Relaxed structures from a DFT study of an adatom of Ge on free-standing monolayer 2H-MoTe2

They can include metastable forms and reference structures, such as a clean host or a free molecule. Learned potentials proposed many of the starting structures, and made any amorphous part.

A slab (GeMo36Te72, charge +2), relaxed in r2SCAN+rVV10:
109
Lattice="21.2375 0 0 -10.6187 18.3922 0 0 0 20" pbc="T T F"
Te 0.011 2.02 7.45
Te 3.548 2.04 7.424
Te 7.085 2.046 7.403
Te 10.617 2.047 7.403
Te 14.154 2.04 7.424
Te 17.691 2.02 7.449
Te -1.768 5.087 7.43
Te 1.775 5.106 7.41
Te 5.315 5.107 7.407
Te 8.851 5.105 7.403
Te 12.387 5.108 7.407
Te 15.927 5.107 7.41
Te -3.541 8.173 7.415
Te 0.005 8.173 7.415
Te 3.545 8.173 7.409
Te 7.088 8.171 7.423
Te 10.614 8.172 7.424
Te 14.156 8.174 7.41
Te -1.768 11.244 7.415
Te 5.337 11.245 7.449
Te 8.851 11.233 7.442
Te 12.366 11.245 7.45
Te -5.327 11.251 7.431
Te 1.79 11.251 7.428
Te -3.539 14.31 7.41
Te 0.002 14.31 7.409
Te 3.558 14.325 7.449
Te -8.841 17.375 7.442
Te -5.308 17.379 7.424
Te -1.768 17.375 7.407
Te 1.772 17.379 7.422
Te 5.305 17.375 7.441
Te -7.094 14.325 7.45
Te 7.119 14.327 7.569
Te 10.583 14.327 7.571
Te 8.851 17.327 7.571
Mo 3.546 0.003 9.24
Mo 7.087 0.01 9.208
Mo 10.615 0.01 9.207
Mo 14.155 0.002 9.238
Mo 19.469 3.04 9.239
Mo 1.787 3.076 9.222
Mo 5.322 3.067 9.208
Mo 8.851 3.066 9.203
Mo 12.379 3.067 9.207
Mo 15.916 3.075 9.221
Mo 0.009 6.126 9.212
Mo 3.545 6.129 9.206
Mo 7.086 6.122 9.207
Mo 10.616 6.121 9.207
Mo 14.157 6.129 9.206
Mo 17.693 6.126 9.212
Mo -1.768 9.197 9.208
Mo 1.78 9.194 9.211
Mo 5.311 9.179 9.22
Mo 8.85 9.191 9.239
Mo 12.391 9.18 9.221
Mo 15.922 9.194 9.212
Mo -3.539 12.271 9.212
Mo 0.004 12.271 9.211
Mo 3.562 12.274 9.237
Mo 14.138 12.275 9.239
Mo -5.292 15.336 9.222
Mo -1.768 15.332 9.206
Mo 1.756 15.336 9.22
Mo 7.119 12.208 9.281
Mo 10.584 12.207 9.281
Mo -8.818 15.387 9.282
Mo 5.284 15.387 9.28
Mo -10.551 18.388 9.282
Mo 7.014 18.389 9.281
Mo 8.85 15.326 9.435
Te 7.09 2.05 11.008
Te 10.612 2.049 11.007
Te 0.038 2.09 11.04
Te 3.566 2.065 11.018
Te 14.136 2.065 11.017
Te 17.664 2.09 11.04
Te -1.768 5.115 11.011
Te 1.782 5.123 11.014
Te 5.315 5.108 11.005
Te 8.851 5.1 11.007
Te 12.386 5.107 11.005
Te 15.92 5.123 11.013
Te 7.075 8.143 11.017
Te 10.627 8.143 11.017
Te -3.537 8.175 11.006
Te 0.002 8.175 11.005
Te 3.535 8.16 11.012
Te 14.167 8.16 11.013
Te -5.303 11.238 11.011
Te -1.768 11.24 11.005
Te 1.767 11.238 11.011
Te 5.289 11.186 11.037
Te 12.412 11.186 11.04
Te -7.02 14.314 11.04
Te -3.521 14.308 11.014
Te -0.014 14.308 11.013
Te 3.484 14.314 11.037
Te -5.277 17.382 11.018
Te -1.768 17.376 11.004
Te 1.741 17.381 11.017
Te 8.851 11.167 11.097
Te 6.921 14.213 11.091
Te 10.778 14.215 11.09
Te -8.784 17.408 11.098
Te 5.248 17.407 11.096
Te 8.851 17.553 11.089
Ge 8.85 15.328 12.597

A slab (GeMo36Te72, net moment 2 μB), relaxed in r2SCAN+rVV10:
109
Lattice="21.2375 0 0 -10.6187 18.3922 0 0 0 20" pbc="T T F"
Te 7.081 2.044 6.95
Te 10.62 2.043 6.949
Te 0.006 2.056 6.935
Te 17.697 2.057 6.933
Te 12.39 5.11 6.949
Te 15.929 5.114 6.948
Te 10.621 8.174 6.949
Te 12.393 11.237 6.949
Te 7.073 14.296 6.935
Te 10.629 14.296 6.935
Te -8.835 17.368 6.935
Te -5.304 17.37 6.95
Te 1.767 17.37 6.949
Te 5.299 17.368 6.934
Te 3.541 2.044 6.958
Te 14.161 2.044 6.956
Te -1.768 5.108 6.961
Te 1.773 5.114 6.951
Te 5.311 5.11 6.951
Te 8.851 5.109 6.954
Te -3.536 8.176 6.953
Te 0.002 8.176 6.954
Te 3.541 8.176 6.957
Te 7.081 8.174 6.951
Te 14.162 8.176 6.956
Te -5.306 11.24 6.953
Te -1.767 11.24 6.959
Te 1.772 11.241 6.954
Te 5.309 11.237 6.951
Te 8.851 11.241 6.958
Te -7.079 14.306 6.961
Te -3.537 14.305 6.954
Te 0.002 14.305 6.954
Te 3.544 14.307 6.962
Te -1.768 17.369 6.956
Te 8.851 17.371 6.98
Mo 0.05 0.028 8.733
Mo 7.079 0.003 8.747
Mo 10.623 0.003 8.746
Mo 17.65 0.029 8.731
Mo 19.47 3.049 8.745
Mo 1.762 3.072 8.745
Mo 5.316 3.068 8.746
Mo 8.851 3.063 8.745
Mo 12.385 3.069 8.744
Mo 15.939 3.073 8.743
Mo 0.008 6.133 8.749
Mo 3.542 6.128 8.748
Mo 7.078 6.133 8.746
Mo 10.623 6.133 8.745
Mo 14.159 6.128 8.746
Mo 17.694 6.133 8.748
Mo -5.304 9.198 8.749
Mo 5.315 9.197 8.748
Mo 8.851 9.191 8.746
Mo 12.387 9.197 8.747
Mo 3.543 12.256 8.75
Mo 7.071 12.267 8.745
Mo 10.631 12.267 8.745
Mo 14.159 12.255 8.748
Mo -5.303 15.331 8.749
Mo -1.768 15.324 8.749
Mo 1.767 15.332 8.749
Mo 5.327 15.336 8.746
Mo 8.851 15.271 8.732
Mo 12.376 15.336 8.746
Mo -7.076 18.382 8.745
Mo 3.541 18.382 8.743
Mo -1.768 9.193 8.751
Mo 1.769 9.199 8.75
Mo -3.54 12.264 8.75
Mo 0.005 12.264 8.751
Te 3.541 2.044 10.533
Te 7.082 2.045 10.543
Te 10.621 2.045 10.542
Te 14.161 2.044 10.531
Te 17.695 2.047 10.549
Te -1.768 5.103 10.535
Te 1.773 5.11 10.545
Te 5.312 5.109 10.543
Te 8.851 5.109 10.538
Te 12.39 5.109 10.541
Te 15.928 5.11 10.543
Te -3.538 8.174 10.546
Te 0.002 8.174 10.546
Te 3.543 8.174 10.541
Te 7.082 8.174 10.543
Te 10.62 8.174 10.543
Te 14.16 8.174 10.539
Te -5.308 11.24 10.546
Te -1.768 11.24 10.542
Te 1.773 11.241 10.547
Te 5.312 11.238 10.546
Te 8.851 11.241 10.533
Te 12.391 11.238 10.544
Te -7.082 14.308 10.535
Te -3.538 14.306 10.546
Te 0.003 14.307 10.546
Te 3.547 14.309 10.535
Te -5.306 17.372 10.544
Te -1.768 17.372 10.54
Te 1.77 17.373 10.544
Te 5.307 17.374 10.55
Te 8.85 17.371 10.45
Te 0.006 2.047 10.55
Te 7.082 14.301 10.551
Te 10.621 14.3 10.55
Te -8.843 17.373 10.55
Ge 8.836 17.36 13.067

A slab (GeMo36Te72), relaxed in r2SCAN+rVV10:
109
Lattice="21.2375 0 0 -10.6187 18.3922 0 0 0 20" pbc="T T F"
Te 0.001 2.05 7.172
Te 3.54 2.035 7.217
Te 7.078 2.039 7.216
Te 10.619 2.04 7.211
Te 14.16 2.039 7.217
Te 17.699 2.034 7.217
Te -1.772 5.106 7.201
Te 1.773 5.106 7.201
Te 5.31 5.102 7.2
Te 8.849 5.103 7.203
Te 12.39 5.103 7.203
Te 15.929 5.102 7.201
Te -3.537 8.173 7.2
Te 0 8.175 7.196
Te 3.538 8.173 7.2
Te 7.075 8.17 7.196
Te 10.619 8.167 7.189
Te 14.163 8.17 7.197
Te -5.303 11.239 7.197
Te -1.769 11.245 7.208
Te 1.77 11.245 7.208
Te 5.304 11.239 7.197
Te 8.846 11.235 7.196
Te 12.393 11.235 7.196
Te -7.078 14.305 7.213
Te -3.546 14.313 7.222
Te 0.001 14.31 7.215
Te 3.547 14.313 7.223
Te 7.079 14.304 7.213
Te 10.619 14.282 7.15
Te -8.846 17.359 7.244
Te -5.313 17.38 7.22
Te -1.77 17.371 7.22
Te 1.772 17.371 7.22
Te 5.314 17.38 7.22
Te 8.848 17.359 7.245
Mo 3.559 0.015 9.027
Mo 7.079 -0.001 9.017
Mo 10.62 0.003 9.012
Mo 14.16 -0.002 9.017
Mo 17.679 0.014 9.027
Mo 0.001 0.065 8.999
Mo -1.753 3.058 8.994
Mo 1.754 3.059 8.994
Mo 5.308 3.07 9.007
Mo 8.851 3.065 9.005
Mo 12.387 3.065 9.005
Mo 15.931 3.07 9.008
Mo 0.001 6.133 8.991
Mo 3.545 6.128 8.994
Mo 7.077 6.128 8.994
Mo 10.62 6.131 8.992
Mo 14.161 6.127 8.994
Mo 17.694 6.128 8.994
Mo -5.307 9.197 8.993
Mo -1.766 9.194 8.995
Mo 1.767 9.195 8.995
Mo 5.308 9.197 8.993
Mo 8.852 9.186 8.985
Mo 12.386 9.186 8.985
Mo -7.07 12.249 8.994
Mo 7.071 12.25 8.994
Mo -3.544 12.257 9.003
Mo 0.001 12.265 9.005
Mo 3.545 12.257 9.003
Mo 10.62 12.273 8.981
Mo -5.316 15.346 9.016
Mo -1.768 15.327 9.014
Mo 1.769 15.328 9.014
Mo 5.318 15.346 9.016
Mo 8.908 15.262 8.993
Mo 12.329 15.263 8.992
Te 10.619 2.049 10.803
Te 0.001 2.059 10.819
Te 3.535 2.063 10.806
Te 7.081 2.05 10.803
Te 14.158 2.05 10.803
Te 17.704 2.063 10.807
Te -1.767 5.11 10.787
Te 1.768 5.11 10.787
Te 5.311 5.116 10.796
Te 8.85 5.114 10.791
Te 12.388 5.114 10.791
Te 15.928 5.117 10.796
Te -3.539 8.173 10.787
Te 0.001 8.172 10.79
Te 3.54 8.173 10.787
Te 7.081 8.175 10.784
Te 10.619 8.173 10.785
Te 14.157 8.175 10.783
Te -5.311 11.232 10.797
Te -1.77 11.235 10.794
Te 1.771 11.235 10.794
Te 5.312 11.232 10.796
Te 8.855 11.232 10.778
Te 12.384 11.232 10.778
Te -7.096 14.291 10.786
Te -3.545 14.302 10.801
Te 0.001 14.301 10.807
Te 3.547 14.302 10.8
Te 7.097 14.291 10.786
Te 10.619 14.285 10.843
Te -8.877 17.339 10.794
Te 8.879 17.338 10.793
Te -5.297 17.375 10.821
Te -1.765 17.371 10.808
Te 1.766 17.371 10.809
Te 5.298 17.375 10.822
Ge 10.618 17.366 12.85

A slab (GeMo36Te72, net moment 2 μB), relaxed in r2SCAN+rVV10:
109
Lattice="21.2375 0 0 -10.6187 18.3922 0 0 0 20" pbc="T T F"
Te 3.552 2.042 6.935
Te 17.685 2.042 6.935
Te -1.774 5.123 6.934
Te 1.774 5.123 6.935
Te -7.076 14.303 6.95
Te -8.84 17.362 6.936
Te 8.84 17.363 6.934
Te 0 2.045 6.98
Te 7.083 2.044 6.951
Te 10.619 2.044 6.957
Te 14.154 2.044 6.95
Te 5.309 5.11 6.958
Te 8.849 5.11 6.951
Te 12.388 5.11 6.951
Te 15.929 5.11 6.959
Te -3.541 8.18 6.951
Te 0 8.174 6.962
Te 3.541 8.18 6.95
Te 7.079 8.177 6.951
Te 10.619 8.176 6.955
Te 14.158 8.176 6.951
Te -5.308 11.242 6.957
Te -1.769 11.242 6.954
Te 1.769 11.242 6.955
Te 5.308 11.242 6.957
Te 8.848 11.241 6.95
Te 12.389 11.241 6.951
Te -3.539 14.307 6.955
Te 0 14.307 6.959
Te 3.539 14.307 6.954
Te 7.076 14.303 6.951
Te 10.619 14.307 6.958
Te -5.311 17.373 6.962
Te -1.77 17.371 6.954
Te 1.769 17.371 6.955
Te 5.311 17.373 6.962
Mo 3.525 0.011 8.746
Mo 7.084 0.005 8.75
Mo 14.154 0.006 8.75
Mo 17.713 0.01 8.746
Mo 1.819 3.094 8.732
Mo 5.309 3.056 8.745
Mo 8.847 3.069 8.748
Mo 12.391 3.069 8.748
Mo 15.926 3.055 8.745
Mo 19.418 3.096 8.732
Mo -3.53 6.139 8.745
Mo -0.001 6.115 8.746
Mo 3.531 6.139 8.745
Mo 7.084 6.135 8.746
Mo 10.618 6.129 8.747
Mo 14.154 6.135 8.746
Mo -1.776 9.2 8.749
Mo 1.776 9.199 8.749
Mo 5.31 9.195 8.748
Mo 8.847 9.2 8.747
Mo 12.391 9.198 8.747
Mo 15.927 9.195 8.748
Mo -7.081 12.264 8.748
Mo 7.082 12.263 8.748
Mo 10.618 12.258 8.746
Mo -8.839 15.332 8.745
Mo -5.312 15.322 8.749
Mo 5.31 15.322 8.749
Mo 8.839 15.334 8.745
Mo 10.618 18.337 8.732
Mo -3.537 12.264 8.75
Mo -0.001 12.26 8.751
Mo 3.537 12.265 8.75
Mo -1.772 15.33 8.751
Mo 1.773 15.329 8.751
Mo 0 18.39 8.75
Te -0.001 2.045 10.45
Te 7.08 2.047 10.545
Te 10.619 2.046 10.541
Te 14.157 2.046 10.546
Te 5.309 5.11 10.534
Te 8.849 5.111 10.544
Te 12.388 5.111 10.543
Te 15.929 5.11 10.533
Te -3.542 8.177 10.545
Te 0 8.169 10.535
Te 3.542 8.176 10.545
Te 7.08 8.176 10.543
Te 10.619 8.176 10.539
Te 14.157 8.175 10.544
Te -5.31 11.241 10.541
Te -1.77 11.24 10.547
Te 1.77 11.24 10.546
Te 5.31 11.241 10.54
Te 8.85 11.241 10.543
Te 12.388 11.241 10.542
Te -7.08 14.304 10.545
Te -3.541 14.307 10.546
Te 0 14.307 10.543
Te 3.54 14.307 10.547
Te 7.08 14.305 10.544
Te 10.619 14.307 10.533
Te -8.85 17.366 10.55
Te -5.315 17.375 10.536
Te -1.77 17.372 10.547
Te 1.771 17.372 10.546
Te 5.315 17.375 10.535
Te 3.543 2.048 10.551
Te 17.694 2.048 10.55
Te -1.775 5.113 10.551
Te 1.774 5.113 10.55
Te 8.849 17.367 10.551
Ge -0.005 2.044 13.066

A slab (GeMo36Te72), relaxed in r2SCAN+rVV10:
109
Lattice="21.2375 0 0 -10.6187 18.3922 0 0 0 20" pbc="T T F"
Te 10.616 14.288 7.15
Te 3.537 2.048 7.224
Te 14.157 2.05 7.222
Te 17.697 2.046 7.224
Te -0.002 2.064 7.179
Te 7.074 2.051 7.225
Te 10.616 2.052 7.217
Te -1.774 5.118 7.209
Te 1.77 5.117 7.212
Te 5.306 5.113 7.21
Te 8.845 5.113 7.212
Te 12.387 5.113 7.21
Te 15.927 5.113 7.208
Te -3.539 8.183 7.206
Te -0.002 8.185 7.204
Te 3.535 8.182 7.21
Te 7.072 8.178 7.205
Te 10.616 8.175 7.196
Te 14.161 8.178 7.201
Te -5.305 11.248 7.199
Te 5.301 11.247 7.203
Te 8.842 11.241 7.2
Te 12.39 11.242 7.199
Te -1.771 11.254 7.211
Te 1.767 11.254 7.213
Te -7.079 14.313 7.211
Te -3.547 14.323 7.224
Te -0.002 14.321 7.218
Te 3.544 14.322 7.225
Te 7.075 14.312 7.216
Te -8.85 17.37 7.248
Te -5.315 17.391 7.223
Te -1.774 17.382 7.223
Te 1.769 17.382 7.224
Te 5.311 17.391 7.224
Te 8.844 17.369 7.249
Mo 3.557 0.026 9.031
Mo 7.076 0.008 9.021
Mo 10.616 0.014 9.016
Mo 14.157 0.009 9.021
Mo 17.676 0.024 9.032
Mo -0.004 0.078 9.001
Mo -1.756 3.071 9.002
Mo 1.751 3.068 9.004
Mo 5.303 3.081 9.017
Mo 8.849 3.074 9.013
Mo 12.384 3.074 9.011
Mo 15.927 3.08 9.014
Mo -3.545 6.138 9.002
Mo -0.004 6.144 9.001
Mo 3.542 6.138 9.005
Mo 7.073 6.137 9.004
Mo 10.616 6.14 9.001
Mo 14.159 6.138 9.001
Mo -5.31 9.207 8.997
Mo -1.769 9.206 9.001
Mo 1.764 9.206 9.003
Mo 5.305 9.206 9.001
Mo 8.848 9.194 8.992
Mo 12.385 9.194 8.99
Mo -7.072 12.26 8.995
Mo -3.547 12.267 9.005
Mo -0.002 12.276 9.008
Mo 3.542 12.268 9.008
Mo 7.069 12.258 8.998
Mo 10.616 12.28 8.982
Mo -1.77 15.339 9.016
Mo 1.766 15.338 9.017
Mo 8.906 15.271 8.993
Mo 12.328 15.268 8.991
Mo -5.319 15.354 9.016
Mo 5.313 15.355 9.019
Te -0.004 2.066 10.826
Te 3.531 2.071 10.815
Te 7.077 2.059 10.81
Te 10.617 2.058 10.81
Te 14.155 2.059 10.809
Te 17.701 2.072 10.812
Te -1.77 5.121 10.796
Te 1.764 5.12 10.797
Te 5.307 5.126 10.807
Te 8.848 5.123 10.8
Te 12.387 5.124 10.798
Te 15.926 5.127 10.802
Te -3.542 8.185 10.793
Te -0.003 8.184 10.798
Te 3.536 8.184 10.796
Te 7.079 8.185 10.793
Te 10.617 8.184 10.792
Te 14.155 8.185 10.79
Te -5.314 11.243 10.799
Te -1.773 11.248 10.798
Te 1.767 11.248 10.8
Te 5.309 11.243 10.802
Te 8.853 11.242 10.782
Te 12.382 11.242 10.779
Te -7.099 14.301 10.787
Te -3.549 14.312 10.802
Te -0.003 14.312 10.81
Te 3.544 14.313 10.805
Te 7.094 14.3 10.787
Te 10.618 14.292 10.842
Te -8.881 17.345 10.789
Te 8.876 17.345 10.797
Te -5.301 17.383 10.824
Te -1.768 17.38 10.813
Te 1.763 17.38 10.812
Te 5.296 17.384 10.826
Ge 10.628 17.371 12.85

A slab (GeMo36Te72, charge +1, net moment 1 μB), relaxed in r2SCAN+rVV10:
109
Lattice="21.2375 0 0 -10.6187 18.3922 0 0 0 20" pbc="T T F"
Te 10.621 2.046 7.349
Te 8.85 5.109 7.35
Te 7.082 8.175 7.349
Te 3.53 2.037 7.408
Te 7.076 2.042 7.361
Te 14.167 2.051 7.38
Te 17.702 2.051 7.402
Te -1.773 5.08 7.424
Te 1.768 5.102 7.383
Te 5.307 5.106 7.36
Te 12.39 5.111 7.353
Te 15.929 5.103 7.382
Te -3.542 8.167 7.37
Te -0.005 8.157 7.379
Te 3.538 8.172 7.359
Te 10.621 8.174 7.352
Te 14.157 8.174 7.367
Te -5.317 11.241 7.37
Te -1.775 11.237 7.369
Te 1.77 11.238 7.358
Te 5.312 11.239 7.352
Te 8.859 11.243 7.38
Te 12.384 11.243 7.382
Te -7.106 14.317 7.424
Te -3.557 14.31 7.38
Te -0.001 14.306 7.358
Te 3.557 14.315 7.378
Te 7.098 14.306 7.388
Te 10.628 14.305 7.402
Te -5.317 17.372 7.384
Te -1.772 17.37 7.36
Te 1.77 17.373 7.353
Te 5.32 17.386 7.389
Te -0.003 2.001 7.518
Te -8.887 17.389 7.518
Te 8.883 17.39 7.541
Mo 10.621 0.004 9.149
Mo 8.853 3.065 9.147
Mo 7.081 6.134 9.146
Mo 10.62 6.131 9.147
Mo 5.314 9.196 9.148
Mo 3.587 -0.001 9.219
Mo 7.086 0.001 9.164
Mo 17.639 0.061 9.228
Mo 1.794 3.107 9.218
Mo 5.324 3.074 9.17
Mo 12.38 3.073 9.154
Mo 15.931 3.07 9.195
Mo 0.009 6.123 9.194
Mo 3.545 6.136 9.163
Mo 14.15 6.128 9.162
Mo 17.682 6.139 9.183
Mo -5.31 9.196 9.164
Mo -1.775 9.192 9.166
Mo 1.77 9.197 9.157
Mo 8.851 9.184 9.154
Mo 12.382 9.19 9.162
Mo 7.069 12.248 9.166
Mo 14.158 12.243 9.183
Mo -3.545 12.259 9.166
Mo 0.003 12.263 9.155
Mo 3.545 12.254 9.154
Mo 10.624 12.261 9.195
Mo 8.872 15.245 9.227
Mo -5.311 15.339 9.194
Mo -1.768 15.327 9.158
Mo 1.766 15.335 9.154
Mo 5.329 15.338 9.184
Mo 3.523 18.39 9.167
Mo 19.424 3.047 9.252
Mo 12.351 15.299 9.252
Mo 0.021 0.012 9.391
Te 10.614 2.046 10.947
Te 8.851 5.11 10.94
Te 7.079 8.169 10.946
Te 3.531 14.3 10.949
Te 14.128 2.048 10.961
Te 3.587 2.071 10.994
Te 7.101 2.051 10.955
Te 5.326 5.125 10.955
Te 12.376 5.111 10.953
Te 15.905 5.126 10.976
Te -1.792 5.151 10.994
Te 1.8 5.164 11.001
Te -3.546 8.188 10.969
Te 0.003 8.189 10.965
Te 3.548 8.186 10.95
Te 10.614 8.163 10.953
Te 14.153 8.171 10.955
Te -5.3 11.227 10.97
Te -1.765 11.243 10.955
Te 1.77 11.241 10.951
Te 5.299 11.222 10.956
Te 8.838 11.211 10.961
Te 12.392 11.211 10.976
Te 7.047 14.248 10.99
Te -7.054 14.265 10.995
Te -3.526 14.3 10.965
Te 0.002 14.304 10.952
Te 8.695 17.281 10.999
Te -5.246 17.369 11.002
Te -1.755 17.372 10.951
Te 1.749 17.37 10.957
Te 5.244 17.37 10.991
Te 17.645 2.07 11.054
Te 0.015 2.205 11.084
Te 10.615 14.245 11.054
Te -8.703 17.304 11.084
Ge 10.45 18.302 12.651

A slab (GeMo36Te72, charge +1, net moment 1 μB), relaxed in r2SCAN+rVV10:
109
Lattice="21.2375 0 0 -10.6187 18.3922 0 0 0 20" pbc="T T F"
Te -0.001 2.047 7.241
Te 7.076 2.049 7.174
Te 10.615 2.047 7.169
Te 14.153 2.048 7.181
Te 3.54 2.051 7.192
Te 17.683 2.053 7.179
Te -1.775 5.105 7.197
Te 1.778 5.097 7.202
Te 5.308 5.11 7.186
Te 8.846 5.113 7.17
Te 12.384 5.113 7.166
Te 15.924 5.113 7.181
Te -3.54 8.175 7.174
Te 0.003 8.159 7.193
Te 3.542 8.172 7.183
Te 7.079 8.175 7.175
Te 10.615 8.176 7.17
Te 14.155 8.178 7.17
Te -5.311 11.241 7.171
Te -1.767 11.236 7.175
Te 1.776 11.237 7.179
Te 5.314 11.24 7.182
Te 8.849 11.241 7.186
Te 12.383 11.24 7.175
Te -7.088 14.306 7.182
Te -3.542 14.307 7.17
Te 0.005 14.306 7.174
Te 3.555 14.311 7.191
Te 7.094 14.305 7.2
Te 10.613 14.302 7.192
Te -8.852 17.373 7.188
Te -5.314 17.378 7.181
Te -1.771 17.373 7.17
Te 1.769 17.373 7.173
Te 5.31 17.378 7.195
Te 8.846 17.37 7.241
Mo 3.535 0.008 8.985
Mo 7.081 0.007 8.97
Mo 10.617 0.003 8.966
Mo 14.147 0.003 8.979
Mo 17.668 0.048 9.001
Mo 1.807 3.068 9.015
Mo 5.316 3.065 8.985
Mo 8.847 3.07 8.967
Mo 12.38 3.074 8.967
Mo 15.92 3.071 8.982
Mo 19.412 3.067 9.001
Mo -3.547 6.14 8.981
Mo 0.004 6.111 8.995
Mo 3.544 6.135 8.988
Mo 7.082 6.133 8.973
Mo 10.617 6.133 8.965
Mo 14.148 6.135 8.967
Mo -5.311 9.197 8.968
Mo -1.774 9.192 8.974
Mo 1.775 9.194 8.979
Mo 5.313 9.195 8.976
Mo 8.849 9.193 8.973
Mo 12.385 9.197 8.967
Mo -3.541 12.263 8.966
Mo 0.004 12.261 8.97
Mo 3.545 12.259 8.978
Mo 7.078 12.257 8.987
Mo 10.624 12.258 8.985
Mo 14.155 12.257 8.97
Mo -5.311 15.329 8.97
Mo -1.771 15.328 8.965
Mo 1.772 15.334 8.973
Mo 5.329 15.335 8.993
Mo 8.865 15.294 9.015
Mo 12.379 15.328 8.985
Mo -10.585 18.373 9.01
Te 3.576 2.04 10.8
Te 7.094 2.044 10.771
Te 10.614 2.047 10.762
Te -0.027 2.067 10.768
Te 14.136 2.053 10.77
Te 17.654 2.069 10.813
Te -1.79 5.127 10.787
Te 1.789 5.128 10.796
Te 5.323 5.115 10.777
Te 8.853 5.111 10.765
Te 12.381 5.114 10.765
Te 15.91 5.124 10.771
Te -3.547 8.185 10.773
Te -0.001 8.176 10.773
Te 3.546 8.183 10.778
Te 7.083 8.173 10.771
Te 10.62 8.171 10.765
Te 14.155 8.178 10.763
Te -5.307 11.24 10.763
Te -1.771 11.243 10.763
Te 1.769 11.242 10.771
Te 5.306 11.231 10.778
Te 8.852 11.226 10.776
Te 12.397 11.228 10.772
Te -7.073 14.297 10.767
Te -3.538 14.305 10.762
Te -0.002 14.307 10.763
Te 3.538 14.307 10.771
Te 7.072 14.28 10.795
Te 10.64 14.276 10.8
Te -8.816 17.351 10.798
Te -5.298 17.37 10.767
Te -1.769 17.37 10.762
Te 1.757 17.373 10.771
Te 5.283 17.38 10.785
Te 8.815 17.382 10.767
Ge 20.557 0.393 12.834

A slab (GeMo36Te72, charge +1, net moment 1 μB), relaxed in HSE06:
109
Lattice="21.0747 0 0 -10.5374 18.2512 0 0 0 20" pbc="T T F"
Te 10.539 2.029 7.347
Te 7.027 8.112 7.347
Te 3.494 2.017 7.419
Te 7.019 2.024 7.358
Te 14.059 2.035 7.383
Te 17.567 2.037 7.401
Te -1.76 5.04 7.432
Te 1.751 5.074 7.375
Te 5.262 5.067 7.358
Te 8.779 5.069 7.352
Te 12.293 5.071 7.351
Te 15.806 5.066 7.38
Te -3.515 8.106 7.369
Te -0.006 8.1 7.377
Te 3.51 8.112 7.362
Te 10.538 8.11 7.351
Te 14.048 8.111 7.37
Te -5.275 11.154 7.369
Te -1.76 11.152 7.371
Te 1.758 11.155 7.357
Te 5.271 11.154 7.351
Te 8.791 11.158 7.383
Te 12.29 11.156 7.38
Te -7.053 14.207 7.432
Te -3.526 14.197 7.377
Te 0.002 14.196 7.357
Te 3.534 14.208 7.381
Te 7.047 14.198 7.388
Te 10.547 14.196 7.401
Te -5.268 17.231 7.375
Te -1.757 17.235 7.362
Te 1.758 17.24 7.351
Te 5.282 17.256 7.388
Te -0.003 1.987 7.516
Te -8.818 17.255 7.516
Te 8.822 17.261 7.548
Mo 10.544 0.005 9.141
Mo 8.784 3.036 9.138
Mo 12.281 3.05 9.146
Mo 7.021 6.089 9.138
Mo 10.538 6.084 9.14
Mo 5.276 9.129 9.141
Mo 8.782 9.111 9.146
Mo 0.007 12.172 9.148
Mo 3.52 12.159 9.147
Mo 1.752 15.22 9.147
Mo 17.502 0.064 9.222
Mo 15.812 3.049 9.188
Mo 19.272 3.015 9.249
Mo 1.762 3.107 9.209
Mo 5.286 3.052 9.16
Mo 0.012 6.087 9.188
Mo 3.513 6.088 9.156
Mo 14.04 6.077 9.154
Mo 17.541 6.096 9.176
Mo -5.267 9.127 9.157
Mo -1.761 9.122 9.159
Mo 1.754 9.132 9.151
Mo 12.283 9.12 9.154
Mo 14.05 12.143 9.176
Mo -3.518 12.166 9.159
Mo 7.011 12.157 9.16
Mo 10.547 12.169 9.188
Mo 8.806 15.125 9.222
Mo -5.26 15.218 9.188
Mo -1.752 15.204 9.151
Mo 5.297 15.226 9.177
Mo 12.247 15.183 9.249
Mo -6.966 18.224 9.209
Mo -3.508 18.249 9.156
Mo 3.496 18.244 9.16
Mo 0.032 0.019 9.384
Te 7.043 2.033 10.94
Te 10.532 2.03 10.933
Te 14.019 2.033 10.943
Te 5.282 5.084 10.94
Te 8.779 5.069 10.922
Te 12.279 5.071 10.939
Te 3.521 8.125 10.933
Te 7.024 8.106 10.933
Te 10.531 8.099 10.939
Te 14.044 8.108 10.938
Te 5.258 11.137 10.944
Te 8.769 11.124 10.943
Te -1.75 11.158 10.939
Te 1.758 11.158 10.939
Te 0.005 14.195 10.939
Te 3.508 14.193 10.931
Te -1.74 17.238 10.933
Te 1.736 17.237 10.944
Te 3.554 2.052 10.961
Te 17.504 2.056 11.044
Te -1.78 5.114 10.974
Te 1.783 5.136 10.994
Te 15.781 5.089 10.963
Te -3.519 8.127 10.957
Te 0.002 8.132 10.954
Te -5.258 11.14 10.957
Te 12.297 11.123 10.963
Te 6.995 14.14 10.979
Te 10.532 14.131 11.044
Te -6.999 14.153 10.974
Te -3.494 14.187 10.954
Te -5.198 17.228 10.994
Te 5.205 17.239 10.979
Te 8.634 17.152 10.976
Te 0.014 2.195 11.081
Te -8.63 17.166 11.081
Ge 10.388 18.164 12.653
